Calculated properties

Within r2SCAN, interstitial N at the core of the pure screw threading dislocation with b = [0001] in gallium nitride (GaN) in P63mc, #186 (b = [0001], u = [0001], lowest-energy core of those found, linear defect density 1/(10.4 Å)) is found to have a distance of its best site from the core's centre (charge +1) of 0.3 Å and an excess Voronoi volume of its best site in the clean core (charge +1) of -0.5 %.